Compound & Space group & System & Theory & Remark & Conductivity relative to bulk at the same constant relaxation time \\
\hline
Al3Sc & Pm-3m & free-standing 0.94 nm thick (111) film, 4 atomic layers, 300 K, current along [1-21] & RPBE on rescaled r2SCAN geometries & not checked against measurements & 0.371 \\